Relaxed structures from a DFT study of interstitial H in amorphous In-Sn-Zn oxide (In:Sn:Zn = 4:1:1)

They can include metastable forms and reference structures, such as a clean host or a free molecule. Learned potentials proposed many of the starting structures, and made any amorphous part.

A periodic cell (HIn40O90Sn10Zn10, charge +1), relaxed in r2SCAN:
151
Lattice="12.619 0 0 0 12.619 0 0 0 12.619" pbc="T T T"
In 11.56 4.824 0.091
O 9.653 7.729 0.053
O 0.377 9.409 0.068
Zn 2.472 1.034 0.313
O 3.57 5.916 0.254
O 11.806 2.743 0.427
O 7.86 10.03 0.485
O 9.483 0.525 0.599
O 11.91 6.754 0.942
O 3.488 9.933 0.861
In 0.019 11.287 0.918
In 2.587 4.246 1.004
O 6.762 5.084 0.991
In 3.938 7.94 1.029
O 9.776 4.748 1.215
O 3.963 0.6 1.436
O 7.117 2.253 1.678
O 4.35 3.365 1.729
O 10.655 10.864 1.738
O 1.819 2.316 1.794
Zn 9.876 7.185 1.871
O 12.067 0.451 2.074
Sn 12.493 2.382 2.293
In 3.679 11.349 2.306
Sn 10.052 0.042 2.497
Sn 6.118 3.992 2.524
In 7.602 10.208 2.556
O 1.345 11.05 2.566
In 0.342 6.682 2.748
O 2.203 7.829 2.72
O 1.997 5.235 2.773
O 8.052 12.316 2.827
O 11.993 4.179 2.915
O 4.883 7.833 2.89
O 5.585 10.714 2.873
Sn 3.681 1.871 2.997
O 9.333 8.939 2.97
O 9.7 1.9 3.323
In 9.806 4.222 3.299
O 12.28 8.626 3.312
O 9.703 6.27 3.503
Sn 7.462 1.544 3.574
O 7.718 3.715 3.839
Sn 1.461 9.367 3.832
O 3.043 0.154 3.894
O 5.518 2.116 3.88
In 3.605 6.523 3.937
O 5.107 5.004 3.958
In 10.855 9.974 3.997
In 0.834 12.494 4.091
O 0.137 1.834 4.251
O 7.152 9.062 4.318
Sn 5.201 9.333 4.315
O 3.274 10.158 4.256
O 10.491 12.061 4.385
O 2.835 2.89 4.535
In 1.186 4.35 4.502
In 8.678 7.689 4.617
O 12.551 6.09 4.721
O 0.172 10.667 4.999
In 10.014 1.363 5.429
O 7.886 1.175 5.523
O 9.91 3.622 5.507
In 4.387 3.837 5.582
O 2.816 5.473 5.627
O 4.647 7.762 5.591
O 1.594 8.339 5.589
O 10.372 8.569 5.694
O 7.653 6.337 5.761
In 3.571 11.852 5.776
O 5.292 10.679 5.909
In 12.304 7.615 6.121
O 1.552 0.099 6.181
Zn 0.75 1.899 6.211
In 7.931 4.349 6.172
O 0.529 3.828 6.405
O 4.403 0.953 6.704
O 6.146 3.432 6.69
O 11.5 1.158 6.798
In 11.158 4.396 7.001
In 6.318 7.424 6.972
In 3.196 8.466 6.983
In 0.55 10.986 7.098
O 7.72 8.973 7.179
In 6.438 1.371 7.292
O 2.65 10.514 7.311
In 1.756 5.28 7.535
Zn 6.373 10.324 7.477
O 3.514 3.806 7.634
O 12.114 6.119 7.685
In 9.741 8.906 7.712
O 12.153 9.182 7.718
O 9.114 4.635 8.016
Sn 3.291 1.768 8.151
O 4.978 8.683 8.168
O 8.211 1.789 8.31
O 1.336 2.111 8.33
O 6.546 5.824 8.264
O 2.098 7.286 8.296
O 6.646 11.975 8.518
Sn 12.002 1.389 8.722
O 9.749 10.788 8.711
O 11.441 3.314 8.796
O 0.004 12.092 8.85
O 5.064 2.209 9.044
In 5.189 4.452 8.958
O 9.702 7.366 9.048
Zn 0.725 8.407 9.131
Zn 3.19 10.988 9.067
In 8.651 12.544 9.109
Zn 8.226 6.167 9.165
O 3.102 0.294 9.529
In 9.404 3.168 9.508
Zn 11.181 6.208 9.538
O 1.732 4.861 9.56
H 9.818 10.367 9.602
O 10.294 1.101 9.821
O 1.325 10.158 9.946
O 4.386 6.125 10.121
In 4.895 8.312 10.265
O 6.856 9.295 10.341
Zn 12.038 10.804 10.268
Zn 1.396 0.015 10.391
O 4.266 10.433 10.528
In 1.18 3.286 10.637
O 12.569 7.246 10.592
O 0.152 1.553 10.684
In 6.219 11.276 10.662
O 10.418 4.911 10.906
In 2.307 6.277 10.931
O 5.81 3.845 10.985
O 10.615 9.622 10.962
In 4.779 2.059 11.122
O 7.607 6.183 11.093
O 8.217 12.051 11.093
O 3.004 8.113 11.42
O 8.724 2.722 11.494
O 5.858 0.474 11.737
O 2.872 2.572 11.742
In 10.904 1.327 11.848
In 2.344 10.037 11.794
O 11.478 11.928 11.83
In 7.717 8.234 11.916
In 5.519 5.669 11.961
Sn 11.559 8.181 12.068
O 1.045 4.759 12.197
In 8.459 4.689 12.283
O 5.662 7.768 12.336
O 1.65 12.068 12.254
In 9.585 10.959 12.368
In 7.626 1.205 12.538

A periodic cell (HIn40O90Sn10Zn10, charge +1), relaxed in HSE06:
151
Lattice="12.619 0 0 0 12.619 0 0 0 12.619" pbc="T T T"
In 11.573 4.831 0.111
O 9.657 7.728 0.056
O 0.356 9.414 0.067
Zn 2.482 1.024 0.329
O 3.589 5.925 0.269
O 11.886 2.749 0.395
O 7.896 10.008 0.512
O 9.495 0.568 0.578
O 3.458 9.922 0.879
In 0.013 11.283 0.93
In 2.607 4.266 1.043
O 6.767 5.053 0.98
O 11.906 6.763 0.956
In 3.961 7.949 1.033
O 9.803 4.638 1.208
O 3.959 0.586 1.46
O 7.112 2.24 1.672
O 4.35 3.359 1.74
O 10.64 10.886 1.705
O 1.833 2.327 1.802
Zn 9.9 7.304 1.908
O 12.036 0.472 2.026
Sn 12.513 2.37 2.29
In 3.691 11.34 2.315
Sn 10.048 0.048 2.479
Sn 6.122 3.976 2.517
In 7.609 10.221 2.566
O 1.34 11.064 2.579
In 0.359 6.732 2.742
O 1.985 5.258 2.777
O 2.203 7.842 2.753
O 8.054 12.322 2.807
O 4.863 7.829 2.898
O 5.585 10.689 2.866
Sn 3.692 1.867 3.005
O 11.99 4.13 2.956
O 9.353 8.981 3.018
O 9.686 1.886 3.333
In 9.802 4.231 3.293
O 12.284 8.674 3.289
O 9.641 6.276 3.462
Sn 7.472 1.548 3.56
O 7.718 3.711 3.815
Sn 1.46 9.378 3.848
O 3.076 0.151 3.908
O 5.53 2.111 3.853
O 5.102 4.997 3.939
In 3.607 6.522 3.943
In 10.87 9.989 4.046
In 0.884 12.481 4.11
O 0.163 1.783 4.23
O 7.142 9.03 4.28
Sn 5.2 9.323 4.311
O 3.275 10.157 4.251
O 10.467 12.054 4.364
O 2.843 2.907 4.52
In 1.179 4.385 4.501
In 8.676 7.687 4.626
O 12.555 6.133 4.694
O 0.171 10.674 5.012
In 9.995 1.351 5.421
O 7.882 1.162 5.503
O 9.888 3.635 5.508
In 4.382 3.853 5.57
O 2.813 5.476 5.625
O 4.646 7.768 5.596
O 1.583 8.363 5.601
O 10.376 8.555 5.711
O 7.662 6.344 5.783
In 3.585 11.839 5.783
O 5.295 10.666 5.893
In 12.315 7.608 6.146
O 1.569 0.07 6.176
Zn 0.736 1.895 6.191
In 7.922 4.357 6.167
O 0.512 3.851 6.384
O 6.15 3.413 6.636
O 4.412 0.93 6.723
O 11.476 1.186 6.791
In 11.138 4.379 7.003
In 6.307 7.42 6.978
In 3.192 8.453 6.987
In 0.575 10.972 7.107
O 7.707 8.963 7.163
In 6.442 1.381 7.283
O 2.667 10.499 7.32
In 1.743 5.252 7.55
Zn 6.373 10.326 7.468
O 3.514 3.81 7.629
O 12.09 6.099 7.676
In 9.715 8.89 7.709
O 12.172 9.182 7.719
O 9.081 4.601 8.028
Sn 3.289 1.768 8.134
O 1.333 2.082 8.24
O 4.968 8.664 8.177
O 8.218 1.735 8.298
O 6.511 5.81 8.251
O 2.08 7.26 8.264
O 6.656 11.957 8.535
Sn 12.007 1.395 8.708
O 9.733 10.757 8.719
O 11.408 3.3 8.78
O 12.612 12.098 8.836
O 5.054 2.223 9.022
In 5.142 4.479 8.973
O 9.674 7.35 9.021
Zn 0.734 8.399 9.139
Zn 3.19 10.997 9.081
In 8.662 12.52 9.125
Zn 8.201 6.14 9.164
O 3.094 0.31 9.514
In 9.382 3.127 9.491
Zn 11.159 6.213 9.546
O 1.758 4.839 9.587
H 9.83 10.339 9.607
O 10.307 1.099 9.841
O 1.329 10.167 9.957
O 4.393 6.162 10.137
In 4.894 8.332 10.279
Zn 12.036 10.805 10.264
Zn 1.399 0.019 10.392
O 6.842 9.301 10.375
O 4.272 10.442 10.541
O 0.177 1.578 10.642
O 12.539 7.263 10.593
In 1.197 3.302 10.715
In 6.219 11.288 10.654
O 10.443 4.925 10.942
O 5.714 3.87 10.966
In 2.35 6.263 10.951
O 10.607 9.633 10.975
In 4.777 2.053 11.089
O 7.611 6.188 11.109
O 8.217 12.04 11.099
O 8.638 2.772 11.442
O 2.995 8.117 11.416
O 5.883 0.501 11.71
O 2.881 2.535 11.736
In 2.329 10.03 11.807
O 11.495 11.927 11.829
In 10.968 1.313 11.857
In 7.716 8.242 11.93
In 5.536 5.676 11.971
Sn 11.549 8.186 12.066
O 1.078 4.783 12.23
In 8.494 4.712 12.287
O 5.667 7.766 12.348
O 1.645 12.062 12.257
In 9.587 10.975 12.367
In 7.639 1.236 12.523

A periodic cell (HIn40O90Sn10Zn10, charge -1), relaxed in r2SCAN:
151
Lattice="12.619 0 0 0 12.619 0 0 0 12.619" pbc="T T T"
O 0.428 9.396 0.109
O 9.688 7.758 0.151
Zn 2.462 1.03 0.348
O 11.973 2.728 0.339
In 11.634 4.86 0.275
O 3.659 5.933 0.326
O 7.863 10.049 0.509
O 9.487 0.482 0.603
O 3.489 9.933 0.894
In -0.001 11.295 0.852
O 6.859 5.055 0.991
O 11.932 6.819 1.044
In 2.668 4.271 1.059
In 3.973 7.949 1.053
O 9.786 4.625 1.225
O 3.976 0.59 1.448
O 7.107 2.219 1.69
O 10.679 10.846 1.689
O 1.874 2.335 1.842
O 4.4 3.345 1.768
O 12.096 0.456 2.05
Zn 9.938 7.336 1.981
Sn 12.535 2.386 2.262
In 3.659 11.348 2.332
Sn 10.083 0.008 2.476
Sn 6.167 3.999 2.514
In 7.604 10.204 2.575
O 1.301 11.028 2.59
O 12.049 4.226 2.791
O 2.06 5.245 2.841
In 0.372 6.675 2.826
O 2.214 7.831 2.778
O 4.896 7.84 2.925
O 5.58 10.719 2.888
O 8.099 12.266 2.874
Sn 3.717 1.856 3.027
O 9.372 9.005 3.083
O 9.706 1.866 3.27
In 9.839 4.243 3.276
O 12.271 8.595 3.416
O 9.688 6.301 3.531
Sn 7.483 1.506 3.557
O 7.739 3.703 3.833
O 3.026 0.152 3.894
O 5.544 2.043 3.918
Sn 1.459 9.362 3.878
O 5.13 4.98 3.966
In 3.643 6.524 3.985
In 10.886 9.973 4.147
In 0.768 12.477 4.086
O 0.162 1.872 4.224
O 7.154 9.062 4.323
Sn 5.206 9.345 4.343
O 3.273 10.159 4.278
O 10.622 12.09 4.363
In 1.246 4.347 4.547
O 2.879 2.878 4.579
In 8.697 7.717 4.722
O 12.552 6.059 4.787
O 0.184 10.629 5.059
In 10.048 1.39 5.394
O 10.011 3.605 5.361
O 7.925 1.157 5.489
In 4.413 3.842 5.628
O 4.642 7.785 5.629
O 1.616 8.32 5.643
O 2.857 5.47 5.687
O 7.54 6.331 5.679
O 10.382 8.569 5.825
In 3.562 11.861 5.781
O 5.311 10.712 5.907
In 7.945 4.34 6.028
O 1.534 0.056 6.13
Zn 0.793 1.889 6.195
In 12.32 7.615 6.212
O 0.56 3.835 6.424
O 6.185 3.399 6.658
O 4.373 0.945 6.758
O 11.529 1.232 6.766
In 11.182 4.421 6.941
In 6.318 7.395 7.01
In 3.199 8.464 7.053
In 0.594 10.979 7.145
O 7.723 8.948 7.186
In 6.429 1.338 7.26
O 2.713 10.54 7.341
Zn 6.352 10.291 7.492
In 1.765 5.256 7.623
O 3.549 3.817 7.708
O 9.194 4.65 7.712
O 12.206 6.092 7.736
O 12.262 9.175 7.796
In 9.703 8.971 7.9
O 8.232 1.67 8.191
Sn 3.298 1.786 8.229
O 1.338 2.052 8.199
O 5.002 8.685 8.203
O 6.553 5.801 8.279
O 2.158 7.266 8.412
O 9.99 10.926 8.467
O 6.643 11.937 8.513
Sn 12.012 1.45 8.697
O 11.358 3.356 8.792
O 12.603 12.115 8.828
In 5.236 4.437 9.046
O 9.724 7.263 9.02
In 8.714 12.425 8.997
O 5.111 2.193 9.075
Zn 3.256 11.047 9.12
Zn 8.289 5.99 9.161
Zn 0.823 8.521 9.241
In 9.274 3.114 9.34
Zn 11.276 6.22 9.588
O 3.077 0.361 9.655
O 10.289 1.09 9.734
O 1.745 4.769 9.653
H 7.998 4.278 9.893
O 1.511 10.269 9.931
Zn 11.402 10.944 9.906
O 4.441 6.144 10.172
In 4.95 8.333 10.315
O 6.921 9.29 10.35
Zn 1.26 12.451 10.388
O 0.158 1.554 10.633
O 0.045 7.301 10.628
O 4.351 10.456 10.568
In 6.289 11.284 10.665
In 1.102 3.306 10.875
In 2.35 6.29 10.916
O 10.574 9.549 11.005
O 8.261 12.061 11.035
O 5.714 3.815 11.081
O 10.6 5.09 11.084
In 4.725 1.999 11.15
O 7.637 6.252 11.159
O 3.045 8.118 11.456
O 8.946 2.647 11.575
O 5.909 0.483 11.75
O 11.443 11.954 11.723
In 10.845 1.379 11.791
O 2.864 2.602 11.842
In 2.358 10.04 11.819
In 7.777 8.25 11.944
In 5.598 5.688 12.015
Sn 11.593 8.19 12.098
In 8.622 4.707 12.166
O 1.116 4.857 12.317
In 9.586 10.96 12.34
O 1.643 12.078 12.295
O 5.701 7.807 12.382
In 7.67 1.244 12.519

A periodic cell (HIn40O90Sn10Zn10, charge -1), relaxed in HSE06:
151
Lattice="12.619 0 0 0 12.619 0 0 0 12.619" pbc="T T T"
O 0.415 9.408 0.118
O 9.704 7.764 0.164
Zn 2.477 1.02 0.347
In 11.655 4.857 0.275
O 3.662 5.932 0.321
O 11.964 2.727 0.355
O 7.89 10.021 0.537
O 9.484 0.484 0.602
O 3.474 9.921 0.899
In 12.608 11.306 0.854
O 6.851 5.014 0.987
O 11.959 6.811 1.043
In 3.995 7.953 1.046
In 2.671 4.28 1.087
O 9.816 4.612 1.23
O 3.968 0.574 1.468
O 7.111 2.209 1.69
O 10.669 10.857 1.659
O 1.873 2.335 1.837
O 4.392 3.338 1.767
O 12.071 0.454 2.039
Zn 9.949 7.391 2.006
Sn 12.541 2.362 2.264
In 3.673 11.335 2.336
Sn 6.163 3.974 2.514
Sn 10.076 12.613 2.473
In 7.612 10.21 2.587
O 1.315 11.044 2.595
O 12.06 4.174 2.846
O 2.052 5.269 2.836
In 0.386 6.728 2.825
O 2.212 7.849 2.808
O 4.874 7.834 2.925
O 5.58 10.69 2.88
O 8.088 12.271 2.866
Sn 3.725 1.852 3.026
O 9.386 9.038 3.128
O 9.696 1.845 3.273
In 9.849 4.259 3.275
O 12.275 8.646 3.403
O 9.667 6.311 3.524
Sn 7.501 1.512 3.551
O 7.747 3.706 3.815
O 3.068 0.15 3.911
O 5.56 2.053 3.879
O 5.122 4.975 3.946
Sn 1.46 9.382 3.888
In 3.639 6.522 3.98
In 0.844 12.473 4.099
O 0.177 1.813 4.214
In 10.895 9.981 4.203
O 7.141 9.025 4.289
Sn 5.205 9.333 4.335
O 3.278 10.161 4.275
O 10.56 12.067 4.363
O 2.88 2.897 4.55
In 1.231 4.379 4.534
In 8.697 7.718 4.728
O 12.569 6.107 4.766
O 0.193 10.662 5.067
O 10.013 3.607 5.346
In 10.05 1.383 5.375
O 7.929 1.175 5.484
In 4.395 3.862 5.612
O 4.643 7.787 5.628
O 1.605 8.355 5.649
O 2.85 5.474 5.674
O 7.552 6.335 5.695
O 10.387 8.56 5.845
In 3.585 11.85 5.792
O 5.318 10.695 5.89
In 7.938 4.34 5.999
O 1.568 0.055 6.149
Zn 0.769 1.891 6.185
In 12.335 7.617 6.235
O 0.547 3.853 6.399
O 6.174 3.401 6.606
O 4.387 0.934 6.769
O 11.509 1.252 6.766
In 11.161 4.406 6.943
In 6.311 7.386 7.01
In 3.201 8.461 7.045
O 7.71 8.934 7.174
In 0.626 10.978 7.152
In 6.424 1.37 7.25
O 2.734 10.531 7.344
Zn 6.346 10.284 7.488
In 1.749 5.247 7.623
O 3.538 3.82 7.693
O 9.168 4.612 7.689
O 12.188 6.076 7.722
O 12.292 9.186 7.792
In 9.673 8.964 7.897
O 8.191 1.648 8.228
Sn 3.285 1.781 8.207
O 1.33 2.067 8.183
O 4.997 8.664 8.207
O 6.526 5.797 8.28
O 2.144 7.255 8.363
O 9.956 10.905 8.481
O 6.645 11.912 8.531
Sn 12.005 1.453 8.694
O 11.328 3.343 8.775
O 12.593 12.122 8.815
In 5.192 4.463 9.046
O 9.707 7.254 8.995
In 8.701 12.415 9.014
O 5.078 2.216 9.058
Zn 3.254 11.047 9.136
Zn 8.273 5.974 9.154
Zn 0.839 8.514 9.246
In 9.257 3.096 9.325
O 3.051 0.36 9.614
Zn 11.264 6.239 9.597
O 10.286 1.086 9.729
O 1.761 4.782 9.664
H 8.025 4.274 9.921
O 1.518 10.271 9.943
Zn 11.38 10.953 9.902
O 4.444 6.163 10.186
In 4.95 8.342 10.323
O 6.912 9.282 10.386
Zn 1.246 12.455 10.39
O 0.152 1.584 10.618
O 0.024 7.319 10.636
O 4.364 10.455 10.576
In 6.291 11.283 10.66
In 1.149 3.297 10.869
O 5.684 3.841 11.05
In 2.388 6.267 10.954
O 10.579 9.559 11.033
O 8.256 12.04 11.043
In 4.75 2.015 11.126
O 10.616 5.104 11.108
O 7.652 6.247 11.192
O 3.037 8.118 11.448
O 8.946 2.646 11.579
O 5.931 0.51 11.726
O 11.442 11.972 11.717
In 10.844 1.385 11.793
O 2.887 2.563 11.815
In 2.34 10.03 11.832
In 5.618 5.685 12.021
In 7.781 8.245 11.963
Sn 11.594 8.198 12.109
In 8.656 4.708 12.173
O 1.14 4.827 12.322
In 9.587 10.964 12.345
O 1.635 12.071 12.296
O 5.704 7.793 12.389
In 7.681 1.248 12.527

A periodic cell (HIn40O90Sn10Zn10, charge -1), relaxed in r2SCAN:
151
Lattice="12.619 0 0 0 12.619 0 0 0 12.619" pbc="T T T"
In 11.706 4.834 0.071
O 9.667 7.691 0.157
O 0.396 9.379 0.176
Zn 2.512 0.973 0.326
O 11.843 2.781 0.497
O 3.922 5.909 0.536
O 7.898 10.115 0.544
O 9.55 0.606 0.61
O 11.974 6.768 0.949
O 3.497 9.88 0.887
In 0.03 11.292 0.912
In 2.708 4.285 0.96
O 6.911 5.105 1.006
In 4.06 7.926 1.111
O 9.902 4.826 1.266
O 3.993 0.541 1.473
O 7.157 2.269 1.712
O 4.434 3.309 1.709
O 1.886 2.311 1.822
O 10.669 10.891 1.75
Zn 9.888 7.067 1.939
O 12.097 0.462 2.048
Sn 12.574 2.377 2.323
In 3.696 11.305 2.338
Sn 10.088 0.079 2.506
Sn 6.163 4.025 2.498
In 7.641 10.215 2.61
O 1.368 11.041 2.603
O 2.047 5.255 2.744
In 0.433 6.747 2.711
O 2.261 7.873 2.804
O 8.087 12.332 2.846
O 5.611 10.692 2.917
Sn 3.712 1.855 2.995
O 12.042 4.136 3.012
O 4.948 7.845 3.007
O 9.356 8.926 3.023
In 9.853 4.2 3.323
O 9.71 1.91 3.365
O 12.306 8.654 3.422
Sn 7.475 1.55 3.604
O 9.673 6.242 3.615
O 3.08 0.147 3.935
O 5.526 2.075 3.927
O 7.721 3.728 3.86
Sn 1.494 9.392 3.919
O 5.121 4.98 3.961
In 3.639 6.524 3.986
In 10.851 10.003 4.042
In 0.905 12.493 4.129
O 0.124 1.77 4.273
O 3.314 10.168 4.312
O 7.204 9.119 4.419
Sn 5.246 9.342 4.404
O 10.512 12.075 4.392
O 2.825 2.901 4.495
In 1.202 4.414 4.493
O 12.595 6.158 4.65
In 8.7 7.715 4.715
O 0.223 10.71 5.064
In 10.044 1.345 5.482
O 9.884 3.61 5.514
O 7.911 1.186 5.552
In 4.376 3.797 5.573
O 2.807 5.487 5.658
O 4.653 7.778 5.686
O 1.617 8.347 5.67
O 7.619 6.356 5.825
O 10.347 8.659 5.772
In 3.609 11.844 5.823
In 12.264 7.69 6.049
O 5.349 10.704 5.964
In 7.889 4.342 6.131
Zn 0.733 1.932 6.207
O 1.623 0.166 6.261
O 0.463 3.847 6.357
O 4.442 0.935 6.742
O 6.128 3.421 6.715
O 11.555 1.104 6.827
In 11.088 4.476 6.964
In 6.309 7.433 7.071
In 3.185 8.449 7.088
In 0.578 11.064 7.159
In 6.444 1.361 7.341
O 7.728 8.957 7.327
O 2.678 10.519 7.332
O 3.439 3.72 7.535
O 12.044 6.209 7.509
In 1.672 5.203 7.593
Zn 6.369 10.314 7.574
O 12.21 9.246 7.733
In 9.764 8.999 7.899
O 8.988 4.636 8.015
Sn 3.27 1.711 8.165
O 8.217 1.724 8.331
O 4.968 8.739 8.251
O 1.341 2.238 8.35
O 6.41 5.849 8.388
O 2.129 7.222 8.455
O 9.991 10.963 8.535
O 6.651 11.988 8.565
O 11.26 3.299 8.662
Sn 12.039 1.472 8.764
O 0.011 12.141 8.91
In 5.066 4.409 8.971
O 9.807 7.29 9.034
O 5.018 2.205 9.104
Zn 3.206 10.969 9.134
In 8.727 12.462 9.08
Zn 8.245 6.173 9.161
Zn 0.72 8.563 9.157
O 2.988 0.264 9.512
In 9.326 3.134 9.478
O 0.715 5.034 9.483
Zn 11.396 6.118 9.521
O 10.332 1.113 9.864
O 1.483 10.193 9.951
Zn 11.405 10.959 9.956
O 3.281 4.675 10.107
H 4.978 6.593 10.274
In 4.998 8.446 10.395
O 6.934 9.432 10.402
In 1.511 3.392 10.503
Zn 1.282 12.504 10.455
O 12.58 7.406 10.614
O 4.32 10.486 10.627
O 0.248 1.696 10.687
In 2.038 6.337 10.654
In 6.235 11.409 10.711
O 5.96 3.978 10.957
O 10.495 4.97 10.971
O 7.704 6.292 11.113
O 10.501 9.601 11.076
O 8.237 12.152 11.111
In 4.84 2.268 11.214
O 3.038 7.968 11.437
O 8.77 2.819 11.504
O 5.894 0.624 11.761
In 2.317 9.916 11.836
O 11.498 11.945 11.777
In 11.03 1.376 11.851
O 2.92 2.522 11.873
In 7.828 8.341 11.943
In 5.67 5.781 11.992
Sn 11.536 8.228 12.124
O 1.184 4.827 12.189
In 8.631 4.814 12.27
O 1.67 12.013 12.307
In 9.586 11.055 12.39
In 7.699 1.299 12.527
O 5.804 7.89 12.472

A periodic cell (HIn40O90Sn10Zn10, charge -1), relaxed in HSE06:
151
Lattice="12.619 0 0 0 12.619 0 0 0 12.619" pbc="T T T"
In 11.746 4.868 0.098
O 9.675 7.667 0.157
O 0.39 9.381 0.165
Zn 2.491 1.027 0.292
O 11.809 2.812 0.533
O 3.952 5.898 0.523
O 7.918 10.084 0.541
O 9.548 0.64 0.624
O 3.485 9.827 0.878
In 0.033 11.292 0.88
In 2.717 4.314 0.975
O 6.91 5.004 0.958
O 11.996 6.798 0.997
In 4.119 7.903 1.091
O 9.928 4.851 1.304
O 3.926 0.518 1.486
O 7.14 2.201 1.726
O 4.414 3.291 1.718
O 10.679 10.922 1.738
O 1.865 2.34 1.788
Zn 9.887 7.04 1.95
O 12.134 0.485 2.065
Sn 12.575 2.421 2.338
In 3.688 11.269 2.307
Sn 10.107 0.092 2.506
Sn 6.166 3.972 2.47
In 7.641 10.21 2.587
O 1.364 10.999 2.567
O 2.029 5.29 2.74
In 0.451 6.824 2.759
O 2.254 7.903 2.905
O 5.61 10.678 2.883
O 8.132 12.313 2.892
Sn 3.69 1.842 2.981
O 4.939 7.837 3
O 9.359 8.92 3.015
O 12.036 4.126 3.099
O 9.753 1.899 3.39
In 9.855 4.21 3.356
Sn 7.49 1.539 3.622
O 9.655 6.242 3.643
O 12.319 8.742 3.563
O 7.729 3.69 3.834
O 5.518 2.053 3.913
O 5.147 4.964 3.914
O 3.005 0.158 3.953
In 3.67 6.521 4.003
Sn 1.523 9.439 3.998
In 10.787 10.002 4.05
In 0.862 12.512 3.951
O 0.164 1.763 4.278
O 3.356 10.194 4.28
O 2.826 2.936 4.426
O 7.206 9.085 4.353
Sn 5.261 9.334 4.382
O 10.612 12.062 4.371
In 1.249 4.495 4.543
O 0.007 6.209 4.677
In 8.7 7.715 4.738
O 0.488 10.903 5.167
O 7.959 1.171 5.543
In 10.071 1.352 5.492
In 4.437 3.734 5.486
O 9.889 3.622 5.556
O 2.884 5.479 5.678
O 4.649 7.797 5.677
O 1.609 8.4 5.727
O 7.616 6.351 5.833
O 10.329 8.7 5.785
In 3.649 11.829 5.784
O 5.374 10.668 5.929
In 12.268 7.714 6.099
Zn 0.745 1.968 6.166
In 7.915 4.358 6.17
O 0.523 3.902 6.409
O 1.902 0.432 6.639
O 4.567 0.834 6.695
O 6.16 3.419 6.703
O 11.6 1.145 6.826
In 11.139 4.481 6.977
In 6.282 7.417 7.061
In 3.184 8.442 7.108
In 0.683 11.114 7.244
O 3.447 3.503 7.348
O 7.705 8.933 7.274
O 2.745 10.544 7.334
In 6.44 1.348 7.361
O 11.699 6.33 7.515
Zn 6.365 10.303 7.558
In 1.897 5.04 7.727
O 12.23 9.317 7.724
In 9.712 8.979 7.908
Sn 3.165 1.542 7.991
O 8.91 4.615 8.082
O 8.206 1.662 8.331
O 4.956 8.716 8.257
O 6.328 5.847 8.377
O 2.066 7.228 8.415
O 1.343 2.333 8.517
O 9.963 10.932 8.562
O 6.67 11.927 8.613
O 11.194 3.287 8.652
Sn 12.049 1.51 8.786
In 5.063 4.296 8.845
O 0.002 12.178 8.926
O 4.961 2.125 8.985
Zn 0.701 8.587 9.144
In 8.722 12.43 9.11
Zn 8.173 6.155 9.174
O 9.667 7.377 9.168
Zn 3.249 10.979 9.164
O 3.007 0.271 9.538
In 9.275 3.085 9.458
O 0.606 5.069 9.457
Zn 11.296 6.175 9.53
O 3.137 4.771 9.658
O 10.328 1.114 9.874
O 1.503 10.209 9.942
Zn 11.383 10.972 9.96
H 4.966 6.572 10.293
In 5.003 8.408 10.396
O 6.936 9.39 10.418
In 1.467 3.411 10.461
Zn 1.291 12.527 10.463
In 1.964 6.368 10.574
O 12.54 7.444 10.612
O 0.209 1.709 10.734
O 4.346 10.446 10.65
In 6.257 11.36 10.725
O 5.744 3.941 10.87
O 10.521 5.013 11.047
In 4.776 2.129 11.053
O 7.689 6.233 11.139
O 10.508 9.627 11.13
O 8.239 12.148 11.142
O 3.011 7.942 11.395
O 8.698 2.846 11.476
O 5.898 0.599 11.737
O 2.919 2.563 11.793
In 2.314 9.887 11.825
O 11.489 11.964 11.793
In 11.033 1.386 11.866
In 7.846 8.306 11.928
In 5.686 5.726 11.959
Sn 11.526 8.234 12.138
O 1.221 4.843 12.159
In 8.692 4.82 12.288
O 1.681 12.014 12.311
In 9.585 11.065 12.41
In 7.685 1.307 12.514
O 5.834 7.846 12.47
